{"formula": "Ba5Mg2Sb5F", "sg": "Cmcm", "xc": "r2SCAN+rVV10", "average QTAIM atomic volume of Ba [Å^3]": 29.1, "average QTAIM atomic volume of Mg [Å^3]": 8.8, "average QTAIM atomic volume of Sb [Å^3]": 52.8, "average QTAIM atomic volume of F [Å^3]": 17.1}
{"formula": "LaAuGa3", "sg": "Cmcm", "xc": "DFT-r2SCAN", "average QTAIM atomic volume of La [Å^3]": 22.8, "average QTAIM atomic volume of Au [Å^3]": 25.6, "average QTAIM atomic volume of Ga [Å^3]": 18.0}
{"formula": "Ca3AlBi3", "sg": "Cmce", "xc": "r2SCAN+rVV10", "average QTAIM atomic volume of Ca [Å^3]": 16.1, "average QTAIM atomic volume of Al [Å^3]": 12.0, "average QTAIM atomic volume of Bi [Å^3]": 54.1}
{"formula": "wurtzite MgTe", "sg": "P63mc", "xc": "r2SCAN+rVV10", "average QTAIM atomic volume of Mg [Å^3]": 7.6, "average QTAIM atomic volume of Te [Å^3]": 59.2}
{"formula": "CsBa2Ni2H11", "sg": "I4/mmm", "xc": "DFT-r2SCAN", "average QTAIM atomic volume of Cs [Å^3]": 38.1, "average QTAIM atomic volume of Ba [Å^3]": 26.6, "average QTAIM atomic volume of Ni [Å^3]": 12.2, "average QTAIM atomic volume of H [Å^3]": 9.5}
{"formula": "Mg4In3Bi4", "sg": "Immm", "xc": "r2SCAN+rVV10", "average QTAIM atomic volume of Mg [Å^3]": 8.5, "average QTAIM atomic volume of In [Å^3]": 30.5, "average QTAIM atomic volume of Bi [Å^3]": 45.4}
{"formula": "Ca6PtSb2", "sg": "P-62m", "xc": "r2SCAN+rVV10", "average QTAIM atomic volume of Ca [Å^3]": 16.4, "average QTAIM atomic volume of Pt [Å^3]": 57.1, "average QTAIM atomic volume of Sb [Å^3]": 53.7}
{"formula": "Sc3In3TiSe8", "sg": "R-3m", "xc": "r2SCAN+rVV10", "average QTAIM atomic volume of Sc [Å^3]": 10.8, "average QTAIM atomic volume of In [Å^3]": 26.4, "average QTAIM atomic volume of Ti [Å^3]": 10.1, "average QTAIM atomic volume of Se [Å^3]": 31.7}